Computed values

## CuBSSe in I212121
PBEsol results
calculated VBM–CBM gap: 1.49 eV

## TlCdRhI6 in P312
PET-MAD-S 1.6 (machine-learned potential) results
lowest ω_opt(Γ) (< 0 if imaginary): 11.61 cm-1